First-principles data

At the r2SCAN level, ScTi₂N₃ (P3̄m1) shows a bulk modulus of 267 GPa.
According to LDA, RbAuZn(112̄0) surface (P3̄m1) has a work function of 3.10 eV.
According to a learned potential, on a structure that the potential relaxed and DFT didn't, Ru₈Al₄Sn₃Si₆ (C2/c) has a volume by a learned potential, on a structure that it relaxed and DFT didn't of 14.73 Å³ per atom, a formation energy by a learned potential, on a structure that it relaxed and DFT didn't of -0.516 eV per atom and an energy above rivals by a learned potential, on a structure that it relaxed and DFT didn't of 86 meV per atom.
According to r2SCAN, ZrSnTe₃(101̄7) surface (R3̄) has a surface energy of 0.24 J/m².
According to r2SCAN+U, Zr11VO24 (P1) (remark: the magnetic order is undecided) has a largest atomic moment of 0.76 μB, a magnetisation of 0.03 T and a lead of parallel spins over the best other order of 0.0 meV per magnetic atom.
According to r2SCAN's bands fitted to HSE06's (with spin-orbit coupling), ZnBiSb (P4₁2₁2) (temperature: 600, bands: hse06, carriers: electrons, doping: 19) has a band gap of the bands used, in HSE06 with spin-orbit coupling of 0.89 eV.
According to r2SCAN, GdTiNbO₆(111) surface (Pna2₁) has a surface energy of 1.29 J/m².
At the phonons alone in PBEsol, at 300 K level, DyCu2Si2 (I4/mmm) shows a mean free path of electrons at 300 K of 17.8 nm.
According to r2SCAN+rVV10, Te₃Se₃(011̄2) surface (R3̄) has a surface energy of 0.20 J/m².
At the r2SCAN+U level, Rh₄NbV₃O₁₆ (P1) shows a largest atomic moment of 0.86 μB and a magnetisation of 0.00 T.
According to r2SCAN, Ti₃In (Pm3̄n) has a spin polarisation of the current, negative for the minority spin of 0.00 %, a lowest plasma frequency of any direction of 1.98 eV, a highest plasma frequency of any direction of 1.98 eV, a resistivity times mean free path of 21.4 10⁻¹⁶ Ω m², a resistivity times mean free path, along the best axis of 21.4 10⁻¹⁶ Ω m² and a resistivity times mean free path, along the worst axis of 21.4 10⁻¹⁶ Ω m².
At the DD-RSH-CAM with spin-orbit coupling level, ZnGa₂GeN₄ (I4̄) shows a calculated excess of the least direct gap over the band gap by DD-RSH-CAM of 0.00 eV.